1. gaseous W(NtBu)(NMe2)2⁺, doublet, cation of: (tert-butylimido)bis(dimethylamido)tungsten: ωB97X-D3(BJ) shortest W-N distance (center to ligand) 1.702 Å, longest W-N distance (center to ligand) 1.919 Å, smallest N-W-N angle 112 degrees, largest N-W-N angle 136 degrees
2. gaseous W(NtBu)(NMe2), name: (tert-butylimido)(dimethylamido)tungsten: ωB97X-D3(BJ) (remark: a ground state's spin is unsure) shortest W-N distance (center to ligand) 1.751 Å, longest W-N distance (center to ligand) 1.978 Å, N-W-N angle 143 degrees
3. one W adatom on unsupported graphene with a divacancy whose 4 edge carbons are replaced in alternation by N and O, at its most stable site: r²SCAN+rVV10 (remark: a lower state that displaces an atom of the sheet isn't counted) shortest W-N distance 2.05 Å